Relaxed structures from a DFT study of these cases:
- MoCl5 adsorbed on a full inhibitor layer of phenol (bound by phenol → C6H5O* + ½ H2; 2.7 per nm²) on bare W(110)
- the reaction [C6H5O]* + MoCl5 → Cl* + [C6H5O]MoCl4* at a full inhibitor layer of phenol (bound by phenol → C6H5O* + ½ H2; 2.7 per nm²) on bare W(110)
- the reaction MoCl5 → MoCl4* + Cl* at a full inhibitor layer of phenol (bound by phenol → C6H5O* + ½ H2; 2.7 per nm²) on bare W(110)
- MoCl5 adsorbed on a full inhibitor layer of phenol (bound by phenol → C6H5O* + ½ H2; 2.7 per nm²), less one molecule per cell, on bare W(110)
- the reaction MoCl5 → MoCl4* + Cl* at a full inhibitor layer of phenol (bound by phenol → C6H5O* + ½ H2; 2.7 per nm²), less one molecule per cell, on bare W(110)

They can include metastable forms and reference structures, such as a clean host or a free molecule. Learned potentials proposed many of the starting structures, and made any amorphous part.

A slab (C24Cl5H20MoO4W84, net moment 2.6 μB), relaxed in r2SCAN+rVV10 with the first 42 atoms held:
138
Lattice="12.9382 0 0 -5.9863 11.47 0 0 0 27.5" pbc="T T F"
W 3.862 0.273 6
W 11.586 0.819 6
W 6.373 1.365 6
W 1.159 1.912 6
W 8.883 2.458 6
W 3.669 3.004 6
W -1.545 3.55 6
W 6.179 4.096 6
W 0.965 4.643 6
W 8.69 5.189 6
W 3.476 5.735 6
W -1.738 6.281 6
W 5.986 6.827 6
W 0.772 7.374 6
W 8.497 7.92 6
W 3.283 8.466 6
W -1.931 9.012 6
W 5.793 9.558 6
W 0.579 10.104 6
W -4.635 10.651 6
W 3.09 11.197 6
W 0 0 8.235
W 7.724 0.546 8.235
W 2.51 1.092 8.235
W 10.235 1.639 8.235
W 5.021 2.185 8.235
W -0.193 2.731 8.235
W 7.531 3.277 8.235
W 2.317 3.823 8.235
W 10.042 4.37 8.235
W 4.828 4.916 8.235
W -0.386 5.462 8.235
W 7.338 6.008 8.235
W 2.124 6.554 8.235
W -3.09 7.101 8.235
W 4.635 7.647 8.235
W -0.579 8.193 8.235
W 7.145 8.739 8.235
W 1.931 9.285 8.235
W -3.283 9.832 8.235
W 4.441 10.378 8.235
W -0.772 10.924 8.235
W -1.734 6.254 10.449
W 5.973 6.811 10.444
W 0.768 7.393 10.448
W 3.269 8.468 10.439
W 0.59 10.114 10.436
W 3.861 0.264 10.474
W 11.602 0.83 10.475
W 6.386 1.369 10.48
W 1.13 1.882 10.487
W 8.896 2.471 10.463
W 3.654 3.019 10.473
W -1.548 3.521 10.459
W 6.168 4.098 10.476
W 0.96 4.641 10.488
W 8.676 5.176 10.464
W 3.486 5.747 10.469
W 8.494 7.936 10.467
W -1.917 9.011 10.479
W 5.81 9.582 10.485
W -4.62 10.671 10.472
W 3.093 11.205 10.48
W 7.738 0.557 12.603
W 2.299 3.809 12.582
W -0.418 5.463 12.587
W 4.622 7.673 12.643
W -0.547 8.186 12.572
W 7.201 8.74 12.574
W 4.462 10.37 12.584
W 2.531 1.076 12.684
W 10.222 1.645 12.697
W 5.017 2.238 12.719
W -0.233 2.684 12.723
W 7.495 3.288 12.738
W 10.014 4.382 12.666
W 7.339 6.021 12.651
W 2.059 6.544 12.707
W -3.052 7.112 12.709
W 1.945 9.261 12.713
W -3.227 9.803 12.742
W -0.724 10.952 12.694
W 4.76 4.969 12.791
W 6.944 11.408 12.915
C 3.841 8.983 14.558
C 8.223 4.541 14.732
C 3.798 6.504 14.683
O -3.067 9.886 14.745
C -2.441 11.068 14.715
C 5.656 0.858 14.825
C 3.475 2.056 14.807
O 7.527 3.407 14.757
C 9.663 4.475 14.822
O 4.433 5.301 14.76
C -2.536 5.705 14.775
C 7.509 5.795 14.841
C 8.285 7.005 14.759
C 4.571 7.726 14.801
O 6.763 11.083 14.823
C 2.758 0.811 14.864
C 4.921 2.104 14.895
C 2.344 6.54 14.868
C -3.201 6.988 14.87
C 1.688 7.841 14.866
C 2.405 9.087 14.864
H 4.415 9.869 14.858
C -0.999 11.053 14.876
Cl 9.72 1.283 15.071
H -1.509 5.663 15.14
H 7.81 7.93 15.095
H 6.691 0.908 15.163
Cl -0.065 2.851 15.177
H 2.952 2.947 15.153
H 10.094 3.642 15.349
H 6.538 5.776 15.321
H 0.672 7.845 15.256
H 1.821 0.763 15.405
H 5.396 2.958 15.361
H 1.895 5.729 15.433
H 5.488 7.727 15.379
H -2.713 7.814 15.37
H -0.558 10.227 15.421
H 2.062 9.898 15.499
C 6.658 10.573 16.074
H -4.256 9.891 16.165
H 4.564 11.059 16.342
C -5.192 9.951 16.692
C 5.458 10.663 16.8
Mo 11.354 1.93 17.13
Cl -1.803 4.16 17.712
C 7.628 9.413 17.964
C 5.351 10.099 18.074
Cl 0.32 1.607 18.359
H -4.443 8.941 18.412
Cl 9.554 1.351 18.462
H 4.407 10.188 18.595
C 6.428 9.47 18.665
H 6.345 9.044 19.656

A slab (C24Cl5H20MoO4W84, net moment 2.2 μB), relaxed in r2SCAN+rVV10 with the first 42 atoms held:
138
Lattice="12.9382 0 0 -5.9863 11.47 0 0 0 27.5" pbc="T T F"
W 3.862 0.273 6
W 11.586 0.819 6
W 6.373 1.365 6
W 1.159 1.912 6
W 8.883 2.458 6
W 3.669 3.004 6
W -1.545 3.55 6
W 6.179 4.096 6
W 0.965 4.643 6
W 8.69 5.189 6
W 3.476 5.735 6
W -1.738 6.281 6
W 5.986 6.827 6
W 0.772 7.374 6
W 8.497 7.92 6
W 3.283 8.466 6
W -1.931 9.012 6
W 5.793 9.558 6
W 0.579 10.104 6
W -4.635 10.651 6
W 3.09 11.197 6
W 0 0 8.235
W 7.724 0.546 8.235
W 2.51 1.092 8.235
W 10.235 1.639 8.235
W 5.021 2.185 8.235
W -0.193 2.731 8.235
W 7.531 3.277 8.235
W 2.317 3.823 8.235
W 10.042 4.37 8.235
W 4.828 4.916 8.235
W -0.386 5.462 8.235
W 7.338 6.008 8.235
W 2.124 6.554 8.235
W -3.09 7.101 8.235
W 4.635 7.647 8.235
W -0.579 8.193 8.235
W 7.145 8.739 8.235
W 1.931 9.285 8.235
W -3.283 9.832 8.235
W 4.441 10.378 8.235
W -0.772 10.924 8.235
W 5.973 6.803 10.45
W 0.765 7.396 10.443
W 3.271 8.468 10.448
W 0.584 10.113 10.437
W 3.858 0.269 10.485
W 11.592 0.829 10.47
W 6.389 1.366 10.478
W 1.151 1.92 10.479
W 8.891 2.465 10.46
W 3.667 3.017 10.48
W -1.541 3.528 10.471
W 6.174 4.092 10.485
W 0.964 4.645 10.489
W 8.674 5.174 10.474
W 3.486 5.739 10.475
W -1.737 6.259 10.452
W 8.49 7.931 10.47
W -1.929 9.012 10.481
W 5.792 9.551 10.463
W -4.616 10.671 10.466
W 3.088 11.195 10.472
W 7.747 0.574 12.611
W 10.217 1.592 12.642
W 2.249 3.853 12.615
W -0.414 5.481 12.591
W -0.556 8.185 12.574
W 7.184 8.734 12.585
W 4.483 10.382 12.634
W 6.98 11.411 12.612
W 2.56 1.095 12.718
W 5.04 2.232 12.721
W -0.242 2.696 12.746
W 10.007 4.413 12.659
W 7.333 6.006 12.663
W 2.07 6.577 12.706
W -3.072 7.13 12.72
W 4.632 7.685 12.651
W 1.947 9.269 12.694
W -0.738 10.913 12.678
W 7.535 3.258 12.778
W 4.756 4.961 12.804
W -3.263 9.822 12.791
O 11.335 1.987 14.392
H 0.483 0.399 14.589
C 3.9 9.014 14.59
C 5.762 0.668 14.75
C 3.83 6.534 14.695
O 7.626 3.353 14.808
Cl 0.812 3.678 14.797
C 8.302 4.502 14.765
O 4.46 5.327 14.767
C -2.482 5.695 14.785
C 8.322 6.967 14.778
C 4.609 7.744 14.819
O -3.186 9.931 14.819
C -2.446 11.045 14.765
C 2.861 0.854 14.907
C 3.691 2.029 14.883
C 5.119 1.97 14.897
C 9.738 4.455 14.861
C 7.559 5.745 14.853
C 2.377 6.592 14.86
C -3.164 6.973 14.884
C 1.733 7.89 14.877
C 2.455 9.125 14.861
H 4.474 9.891 14.923
C -1.002 10.925 14.871
H 6.807 0.632 15.076
H -1.445 5.685 15.114
H 7.835 7.887 15.107
C 12.536 0.082 15.194
H 3.259 2.956 15.232
C 11.446 0.955 15.262
H 10.206 3.582 15.296
H 0.716 7.893 15.265
H 5.67 2.777 15.363
H 6.595 5.713 15.35
H 1.91 5.782 15.402
H 5.547 7.724 15.36
H -2.69 7.803 15.393
H -0.602 10.057 15.382
H 1.982 0.881 15.543
H 2.106 9.95 15.474
H 7.61 9.941 16.123
C 10.467 0.769 16.241
C 6.714 10.552 16.155
H 9.608 1.432 16.26
C 5.757 10.385 17.144
C 4.641 11.227 17.176
Cl -0.19 5.948 17.504
Cl 3.211 4.383 17.648
H 5.876 9.615 17.895
H 3.893 11.096 17.949
Cl 0.36 2.074 18.047
Mo 1.059 4.207 18.275
Cl 1.076 4.564 20.492

A slab (C24Cl5H20MoO4W84, net moment 2.2 μB), relaxed in r2SCAN+rVV10 with the first 42 atoms held:
138
Lattice="12.9382 0 0 -5.9863 11.47 0 0 0 27.5" pbc="T T F"
W 3.862 0.273 6
W 11.586 0.819 6
W 6.373 1.365 6
W 1.159 1.912 6
W 8.883 2.458 6
W 3.669 3.004 6
W -1.545 3.55 6
W 6.179 4.096 6
W 0.965 4.643 6
W 8.69 5.189 6
W 3.476 5.735 6
W -1.738 6.281 6
W 5.986 6.827 6
W 0.772 7.374 6
W 8.497 7.92 6
W 3.283 8.466 6
W -1.931 9.012 6
W 5.793 9.558 6
W 0.579 10.104 6
W -4.635 10.651 6
W 3.09 11.197 6
W 0 0 8.235
W 7.724 0.546 8.235
W 2.51 1.092 8.235
W 10.235 1.639 8.235
W 5.021 2.185 8.235
W -0.193 2.731 8.235
W 7.531 3.277 8.235
W 2.317 3.823 8.235
W 10.042 4.37 8.235
W 4.828 4.916 8.235
W -0.386 5.462 8.235
W 7.338 6.008 8.235
W 2.124 6.554 8.235
W -3.09 7.101 8.235
W 4.635 7.647 8.235
W -0.579 8.193 8.235
W 7.145 8.739 8.235
W 1.931 9.285 8.235
W -3.283 9.832 8.235
W 4.441 10.378 8.235
W -0.772 10.924 8.235
W 5.975 6.806 10.445
W 3.271 8.471 10.448
W 0.581 10.111 10.439
W 3.857 0.266 10.485
W 11.589 0.83 10.471
W 6.385 1.365 10.477
W 1.144 1.914 10.474
W 8.89 2.466 10.458
W 3.658 3.016 10.481
W -1.535 3.535 10.484
W 6.173 4.09 10.48
W 0.964 4.648 10.489
W 8.679 5.174 10.471
W 3.491 5.747 10.468
W -1.735 6.262 10.454
W 0.761 7.389 10.451
W 8.493 7.933 10.471
W -1.926 9.011 10.484
W 5.791 9.556 10.463
W -4.614 10.668 10.463
W 3.086 11.198 10.47
W 7.746 0.571 12.607
W 10.208 1.596 12.64
W 2.29 3.825 12.577
W -0.377 5.445 12.641
W 7.321 6.005 12.647
W 4.64 7.689 12.645
W -0.552 8.173 12.582
W 7.193 8.731 12.589
W 4.484 10.38 12.641
W 6.973 11.401 12.614
W 2.533 1.097 12.721
W 5.029 2.228 12.724
W -0.244 2.698 12.74
W 9.995 4.423 12.664
W 2.084 6.574 12.703
W -3.063 7.125 12.721
W 1.948 9.274 12.687
W -0.746 10.925 12.688
W 7.523 3.259 12.766
W 4.767 4.964 12.798
W -3.258 9.821 12.791
O 11.349 1.972 14.375
H 0.481 0.371 14.552
C 3.946 9.01 14.6
C 3.846 6.536 14.687
C 5.706 0.74 14.772
O 7.583 3.35 14.793
C 8.244 4.506 14.757
O 4.448 5.314 14.759
C -2.583 5.742 14.83
C 7.484 5.74 14.837
C 2.397 6.608 14.847
C 8.215 6.979 14.751
C 4.638 7.733 14.818
C 1.76 7.915 14.844
C 2.501 9.138 14.846
O -3.182 9.932 14.811
C -2.461 11.058 14.764
C 2.817 0.847 14.901
C 5.034 2.029 14.9
C 3.599 2.051 14.872
Cl 0.316 4.129 14.91
C 9.68 4.48 14.86
C -3.277 6.998 14.888
H 4.529 9.875 14.943
C -1.017 10.97 14.879
C 12.515 0.022 15.117
H 6.75 0.735 15.098
H 7.707 7.891 15.077
C 11.45 0.924 15.232
H 3.128 2.96 15.235
H -1.565 5.784 15.185
H 10.151 3.624 15.325
H 6.514 5.69 15.318
H 0.753 7.917 15.253
H 5.566 2.847 15.368
H 1.94 5.835 15.449
H 5.579 7.7 15.35
H -2.806 7.832 15.392
H -0.599 10.121 15.408
H 1.94 0.857 15.537
H 2.155 9.959 15.465
H 7.609 9.892 16.049
C 6.715 10.504 16.091
C 10.503 0.767 16.243
H 9.67 1.459 16.304
Cl -0.373 6.649 17.104
C 5.793 10.368 17.115
C 4.693 11.229 17.18
Cl 0.896 2.069 17.443
Mo 0.193 4.321 17.388
H 5.933 9.612 17.877
H 3.981 11.128 17.99
Cl -1.824 3.874 18.301
Cl 1.851 4.936 18.794

A slab (C24Cl5H20MoO4W84, net moment 2.1 μB), relaxed in r2SCAN+rVV10 with the first 42 atoms held:
138
Lattice="12.9382 0 0 -5.9863 11.47 0 0 0 27.5" pbc="T T F"
W 3.862 0.273 6
W 11.586 0.819 6
W 6.373 1.365 6
W 1.159 1.912 6
W 8.883 2.458 6
W 3.669 3.004 6
W -1.545 3.55 6
W 6.179 4.096 6
W 0.965 4.643 6
W 8.69 5.189 6
W 3.476 5.735 6
W -1.738 6.281 6
W 5.986 6.827 6
W 0.772 7.374 6
W 8.497 7.92 6
W 3.283 8.466 6
W -1.931 9.012 6
W 5.793 9.558 6
W 0.579 10.104 6
W -4.635 10.651 6
W 3.09 11.197 6
W 0 0 8.235
W 7.724 0.546 8.235
W 2.51 1.092 8.235
W 10.235 1.639 8.235
W 5.021 2.185 8.235
W -0.193 2.731 8.235
W 7.531 3.277 8.235
W 2.317 3.823 8.235
W 10.042 4.37 8.235
W 4.828 4.916 8.235
W -0.386 5.462 8.235
W 7.338 6.008 8.235
W 2.124 6.554 8.235
W -3.09 7.101 8.235
W 4.635 7.647 8.235
W -0.579 8.193 8.235
W 7.145 8.739 8.235
W 1.931 9.285 8.235
W -3.283 9.832 8.235
W 4.441 10.378 8.235
W -0.772 10.924 8.235
W 5.973 6.804 10.448
W 0.766 7.395 10.444
W 3.27 8.467 10.45
W 0.585 10.112 10.438
W 3.857 0.27 10.482
W 11.594 0.829 10.475
W 6.388 1.366 10.477
W 1.149 1.919 10.482
W 8.89 2.464 10.459
W 3.659 3.019 10.486
W -1.541 3.527 10.471
W 6.174 4.093 10.479
W 0.965 4.644 10.492
W 8.675 5.175 10.47
W 3.486 5.741 10.478
W -1.735 6.258 10.45
W 8.492 7.933 10.471
W -1.928 9.013 10.478
W 5.793 9.554 10.464
W -4.615 10.672 10.469
W 3.088 11.194 10.472
W 7.748 0.572 12.61
W 10.209 1.589 12.641
W 2.254 3.828 12.623
W -0.429 5.475 12.591
W 4.632 7.689 12.646
W -0.557 8.185 12.571
W 7.186 8.735 12.588
W 4.483 10.378 12.636
W 6.98 11.403 12.622
W 2.559 1.094 12.725
W 5.038 2.231 12.716
W -0.245 2.716 12.744
W 10.005 4.415 12.653
W 7.334 6.009 12.658
W 2.06 6.564 12.71
W -3.065 7.128 12.722
W 1.947 9.264 12.698
W -0.738 10.909 12.674
W 7.53 3.263 12.772
W 4.769 4.963 12.798
W -3.257 9.821 12.789
O 11.341 1.989 14.367
H 0.507 0.434 14.589
C 3.895 9.006 14.589
C 5.783 0.653 14.742
O 4.478 5.327 14.74
C 3.84 6.529 14.687
O 7.611 3.365 14.792
C 8.284 4.514 14.758
C 9.716 4.461 14.842
C -2.497 5.696 14.798
C 7.544 5.757 14.849
C 8.312 6.975 14.774
C 4.612 7.741 14.815
O -3.17 9.921 14.814
C -2.426 11.033 14.763
C 2.88 0.841 14.902
C 3.713 2.016 14.867
C 5.139 1.954 14.887
C 2.388 6.574 14.862
C -3.174 6.974 14.886
C 1.737 7.869 14.885
C 2.452 9.11 14.865
H 4.465 9.887 14.922
C -0.984 10.911 14.867
H 6.828 0.616 15.07
Cl 0.846 3.581 15.061
H 7.829 7.897 15.104
C 12.558 0.096 15.178
C 11.45 0.948 15.234
H 3.3 2.941 15.242
H -1.466 5.671 15.152
H 10.178 3.596 15.296
H 6.582 5.726 15.348
H 0.725 7.868 15.285
H 5.68 2.757 15.37
H 1.958 5.772 15.443
H 5.547 7.726 15.361
H -2.7 7.803 15.396
H -0.581 10.044 15.377
H 2.103 9.928 15.487
H 2.018 0.867 15.561
H 7.651 9.975 16.126
C 6.744 10.568 16.144
C 10.461 0.743 16.197
H 9.603 1.406 16.222
C 5.78 10.392 17.123
C 4.646 11.21 17.138
Cl 3.183 4.167 17.414
Cl -1.529 3.59 17.482
Mo 0.826 3.874 17.461
H 5.908 9.631 17.883
H 3.9 11.077 17.912
Cl 0.561 6.01 18.176
Cl 1.057 2.139 18.887

A slab (C24Cl5H20MoO4W84), relaxed in r2SCAN+rVV10 with the first 42 atoms held:
138
Lattice="12.9382 0 0 -5.9863 11.47 0 0 0 27.5" pbc="T T F"
W 3.862 0.273 6
W 11.586 0.819 6
W 6.373 1.365 6
W 1.159 1.912 6
W 8.883 2.458 6
W 3.669 3.004 6
W -1.545 3.55 6
W 6.179 4.096 6
W 0.965 4.643 6
W 8.69 5.189 6
W 3.476 5.735 6
W -1.738 6.281 6
W 5.986 6.827 6
W 0.772 7.374 6
W 8.497 7.92 6
W 3.283 8.466 6
W -1.931 9.012 6
W 5.793 9.558 6
W 0.579 10.104 6
W -4.635 10.651 6
W 3.09 11.197 6
W 0 0 8.235
W 7.724 0.546 8.235
W 2.51 1.092 8.235
W 10.235 1.639 8.235
W 5.021 2.185 8.235
W -0.193 2.731 8.235
W 7.531 3.277 8.235
W 2.317 3.823 8.235
W 10.042 4.37 8.235
W 4.828 4.916 8.235
W -0.386 5.462 8.235
W 7.338 6.008 8.235
W 2.124 6.554 8.235
W -3.09 7.101 8.235
W 4.635 7.647 8.235
W -0.579 8.193 8.235
W 7.145 8.739 8.235
W 1.931 9.285 8.235
W -3.283 9.832 8.235
W 4.441 10.378 8.235
W -0.772 10.924 8.235
W -1.755 6.27 10.437
W 6.001 6.828 10.444
W 3.281 8.48 10.446
W -4.617 10.649 10.443
W 3.862 0.272 10.479
W 11.588 0.815 10.478
W 6.367 1.352 10.507
W 1.168 1.911 10.465
W 8.888 2.451 10.484
W 3.678 2.997 10.477
W -1.54 3.54 10.484
W 6.163 4.102 10.474
W 0.959 4.63 10.465
W 8.681 5.178 10.458
W 3.48 5.75 10.469
W 0.76 7.39 10.465
W 8.488 7.933 10.474
W -1.916 9.014 10.474
W 5.795 9.549 10.462
W 0.579 10.122 10.464
W 3.075 11.213 10.502
W 12.896 0.022 12.571
W 7.48 3.263 12.636
W 2.078 6.498 12.579
W -0.542 8.187 12.612
W 7.167 8.797 12.641
W -3.285 9.795 12.65
W 7.756 0.518 12.716
W 2.468 1.101 12.698
W 4.967 2.169 12.694
W -0.132 2.818 12.718
W 2.292 3.835 12.696
W 10.025 4.358 12.688
W 4.781 4.978 12.671
W -0.44 5.467 12.662
W 7.385 6.013 12.652
W -3.098 7.044 12.712
W 4.687 7.682 12.657
W 1.969 9.294 12.699
W 4.461 10.355 12.707
W 10.239 1.621 12.772
W -0.747 10.94 12.783
O 8.98 1.235 14.421
O 4.939 6.431 14.413
C 2.912 7.655 14.448
Cl 12.068 1.35 14.487
O -4.419 9.415 14.487
O 7.404 3.253 14.642
Cl 4.61 3.695 14.662
C 8.142 4.343 14.693
Mo 0.815 4.577 14.699
H 2.426 6.671 14.67
C 4.508 0.809 14.835
Cl -0.117 6.961 14.837
C 4.321 7.573 14.75
C 2.201 8.848 14.842
C 5.103 8.766 14.81
C -2.118 9.929 14.808
C -3.501 10.349 14.775
C 2.106 0.248 14.938
C 9.568 4.26 14.881
C 7.447 5.584 14.85
C -3.311 6.771 14.934
C 8.185 6.787 14.87
C 2.979 10.023 14.894
C 4.422 10.052 14.905
C 3.117 1.215 14.997
C -2.681 5.485 14.968
C -1.08 10.898 14.979
H -1.9 8.916 15.098
H 5.218 1.513 15.238
H 6.12 8.711 15.177
H 6.46 5.541 15.279
H 7.698 7.665 15.255
H 2.473 10.85 15.343
H 1.136 0.455 15.361
H 9.996 3.407 15.38
H -1.706 5.421 15.406
H 1.293 8.795 15.421
H 6.761 0.876 15.476
H 2.905 2.168 15.458
H -2.838 7.554 15.511
H 4.884 10.823 15.511
H -0.218 10.638 15.58
C 8.784 1.324 15.773
C 7.494 1.078 16.237
H 10.801 1.784 16.426
Cl 2.448 5.155 16.394
Cl -0.344 3.569 16.515
C 9.785 1.573 16.71
C 7.181 1.102 17.581
H 6.16 0.916 17.897
C 9.468 1.603 18.066
C 8.177 1.37 18.516
H 10.262 1.82 18.771
H 7.949 1.396 19.574

A slab (C24Cl5H20MoO4W84, net moment 2 μB), relaxed in r2SCAN+rVV10 with the first 42 atoms held:
138
Lattice="12.9382 0 0 -5.9863 11.47 0 0 0 27.5" pbc="T T F"
W 3.862 0.273 6
W 11.586 0.819 6
W 6.373 1.365 6
W 1.159 1.912 6
W 8.883 2.458 6
W 3.669 3.004 6
W -1.545 3.55 6
W 6.179 4.096 6
W 0.965 4.643 6
W 8.69 5.189 6
W 3.476 5.735 6
W -1.738 6.281 6
W 5.986 6.827 6
W 0.772 7.374 6
W 8.497 7.92 6
W 3.283 8.466 6
W -1.931 9.012 6
W 5.793 9.558 6
W 0.579 10.104 6
W -4.635 10.651 6
W 3.09 11.197 6
W 0 0 8.235
W 7.724 0.546 8.235
W 2.51 1.092 8.235
W 10.235 1.639 8.235
W 5.021 2.185 8.235
W -0.193 2.731 8.235
W 7.531 3.277 8.235
W 2.317 3.823 8.235
W 10.042 4.37 8.235
W 4.828 4.916 8.235
W -0.386 5.462 8.235
W 7.338 6.008 8.235
W 2.124 6.554 8.235
W -3.09 7.101 8.235
W 4.635 7.647 8.235
W -0.579 8.193 8.235
W 7.145 8.739 8.235
W 1.931 9.285 8.235
W -3.283 9.832 8.235
W 4.441 10.378 8.235
W -0.772 10.924 8.235
W 3.268 8.473 10.443
W 0.584 10.12 10.448
W 3.859 0.264 10.489
W 11.596 0.816 10.453
W 6.385 1.365 10.489
W 1.155 1.923 10.455
W 8.902 2.46 10.473
W 3.665 3.018 10.474
W -1.54 3.534 10.462
W 6.172 4.088 10.483
W 0.969 4.663 10.482
W 8.684 5.171 10.474
W 3.486 5.743 10.467
W -1.742 6.265 10.454
W 5.978 6.804 10.45
W 0.758 7.395 10.452
W 8.492 7.931 10.475
W -1.928 9.013 10.493
W 5.794 9.55 10.467
W -4.625 10.666 10.463
W 3.088 11.196 10.488
W 7.747 0.532 12.633
W -0.247 2.653 12.628
W 2.285 3.859 12.6
W -0.376 5.478 12.613
W 7.339 6.015 12.647
W 4.625 7.674 12.641
W -0.555 8.176 12.585
W 7.189 8.75 12.597
W 4.511 10.367 12.628
W -5.967 11.452 12.602
W 2.515 1.092 12.692
W 10.263 1.651 12.681
W 5.01 2.221 12.733
W 7.495 3.267 12.747
W 10.019 4.371 12.687
W 2.081 6.583 12.713
W -3.067 7.112 12.729
W 1.948 9.262 12.699
W -0.743 10.945 12.709
W 4.741 4.956 12.789
W -3.283 9.816 12.799
Cl 0.46 3.871 14.626
C 3.946 8.987 14.589
C 8.211 4.51 14.743
C 3.836 6.511 14.691
C 3.44 2.063 14.846
O 7.517 3.373 14.768
O 4.44 5.293 14.765
C -2.566 5.68 14.841
C 7.49 5.763 14.839
C 8.258 6.979 14.759
C 4.633 7.707 14.807
O -3.237 9.917 14.824
C -2.565 11.069 14.778
C 2.684 0.841 14.901
C 5.578 0.801 14.872
Cl 9.416 0.954 14.929
C 4.883 2.066 14.92
C 9.649 4.44 14.872
C 2.383 6.583 14.865
C -3.232 6.962 14.896
C 1.759 7.898 14.873
C 2.505 9.119 14.859
H 4.55 9.846 14.916
C -1.115 11.02 14.904
H 7.781 7.907 15.089
H 6.607 0.814 15.222
H 2.956 2.975 15.178
H -1.54 5.663 15.193
H 6.519 5.738 15.32
H 5.58 7.67 15.327
H 0.743 7.926 15.261
H 1.717 0.823 15.389
H 5.385 2.912 15.374
H 10.07 3.586 15.385
H 1.921 5.786 15.436
H -2.757 7.799 15.392
H -0.691 10.178 15.44
H 2.162 9.954 15.461
O 5.339 10.706 16.734
H -5.008 10.554 16.781
C 7.433 9.712 17.243
C 6.045 9.689 17.321
Mo 10.252 0.602 17.442
Cl 11.232 2.651 17.399
H -3.702 8.66 17.702
Cl 8.034 0.196 17.798
C 8.155 8.642 17.757
H 4.29 8.629 17.945
C 5.373 8.616 17.899
C 7.498 7.558 18.328
C 6.108 7.55 18.397
H 8.066 6.723 18.719
H 5.591 6.71 18.845
Cl 10.857 0.199 19.616

A slab (C24Cl5H20MoO4W84, net moment 2.7 μB), relaxed in r2SCAN+rVV10 with the first 42 atoms held:
138
Lattice="12.9382 0 0 -5.9863 11.47 0 0 0 27.5" pbc="T T F"
W 3.862 0.273 6
W 11.586 0.819 6
W 6.373 1.365 6
W 1.159 1.912 6
W 8.883 2.458 6
W 3.669 3.004 6
W -1.545 3.55 6
W 6.179 4.096 6
W 0.965 4.643 6
W 8.69 5.189 6
W 3.476 5.735 6
W -1.738 6.281 6
W 5.986 6.827 6
W 0.772 7.374 6
W 8.497 7.92 6
W 3.283 8.466 6
W -1.931 9.012 6
W 5.793 9.558 6
W 0.579 10.104 6
W -4.635 10.651 6
W 3.09 11.197 6
W 0 0 8.235
W 7.724 0.546 8.235
W 2.51 1.092 8.235
W 10.235 1.639 8.235
W 5.021 2.185 8.235
W -0.193 2.731 8.235
W 7.531 3.277 8.235
W 2.317 3.823 8.235
W 10.042 4.37 8.235
W 4.828 4.916 8.235
W -0.386 5.462 8.235
W 7.338 6.008 8.235
W 2.124 6.554 8.235
W -3.09 7.101 8.235
W 4.635 7.647 8.235
W -0.579 8.193 8.235
W 7.145 8.739 8.235
W 1.931 9.285 8.235
W -3.283 9.832 8.235
W 4.441 10.378 8.235
W -0.772 10.924 8.235
W 11.591 0.822 10.448
W 3.27 8.469 10.437
W 0.586 10.113 10.441
W 3.859 0.263 10.482
W 6.386 1.367 10.483
W 1.144 1.906 10.467
W 8.898 2.469 10.467
W 3.664 3.019 10.474
W -1.542 3.531 10.463
W 6.171 4.094 10.484
W 0.972 4.659 10.482
W 8.68 5.175 10.478
W 3.489 5.745 10.471
W -1.74 6.263 10.455
W 5.976 6.81 10.453
W 0.762 7.39 10.451
W 8.493 7.932 10.478
W -1.924 9.008 10.485
W 5.8 9.564 10.472
W -4.621 10.669 10.467
W 3.089 11.201 10.48
W 7.728 0.543 12.607
W -0.252 2.645 12.635
W 2.286 3.851 12.598
W -0.374 5.464 12.614
W -0.547 8.165 12.581
W 7.183 8.741 12.585
W 4.463 10.373 12.583
W 2.526 1.083 12.694
W 10.238 1.653 12.683
W 5.015 2.226 12.725
W 7.497 3.272 12.75
W 10.02 4.368 12.69
W 7.339 6.02 12.665
W 2.082 6.578 12.714
W -3.059 7.108 12.732
W 4.623 7.689 12.651
W 1.947 9.259 12.707
W -0.737 10.935 12.696
W -5.969 11.469 12.695
W 4.745 4.967 12.796
W -3.251 9.802 12.77
Cl 0.451 3.841 14.65
C 3.874 8.998 14.617
C 8.234 4.5 14.747
C 3.818 6.522 14.694
C 5.644 0.767 14.841
C 3.516 2.039 14.849
O 7.539 3.364 14.768
O 4.445 5.314 14.765
C -2.544 5.672 14.838
C 8.278 6.966 14.824
C 4.593 7.734 14.816
O -3.188 9.9 14.789
C -2.505 11.046 14.757
C 2.753 0.823 14.877
C 4.954 2.038 14.912
C 9.673 4.429 14.873
C 7.512 5.753 14.864
C 2.365 6.568 14.87
C -3.215 6.95 14.909
C 1.712 7.868 14.875
C 2.434 9.104 14.874
C -1.058 10.989 14.89
Cl 9.597 0.976 14.977
H 4.44 9.865 14.963
Cl 6.77 10.748 15.048
H 6.679 0.777 15.177
H 3.03 2.946 15.194
H -1.517 5.655 15.188
H 7.799 7.887 15.16
H 6.537 5.724 15.338
H 0.691 7.872 15.253
H 1.817 0.805 15.419
H 5.465 2.878 15.367
H 10.085 3.591 15.42
H 1.917 5.76 15.434
H 5.521 7.721 15.375
H -2.726 7.791 15.385
H -0.633 10.14 15.413
H 2.078 9.933 15.477
Mo 11.618 0.869 16.653
O 4.709 10.831 17.422
Cl 0.723 1.138 17.716
Cl 10.709 2.714 17.725
C 5.034 9.558 17.711
H 7.172 9.807 17.68
C 6.356 9.103 17.793
C 3.98 8.661 17.931
H 2.965 9.036 17.893
C 6.606 7.759 18.041
H 7.633 7.415 18.104
C 5.56 6.859 18.218
C 4.247 7.324 18.178
H 3.424 6.637 18.34
H 5.765 5.813 18.41
